chalcopyrite cadmium germanium diarsenide(110) slab in I-42d, d_slab = 4.2 Å by revTPSS (remark: doubtful: it includes the strain energy of another functional's geometry) => surface formation energy 0.40 J/m^2